Calculations on a two-dimensional structure of ZrPtS2Se2 (in-plane strain: -0.75%, biaxial) with GLLB-SC yield a mean electron effective mass of 0.40 electron masses.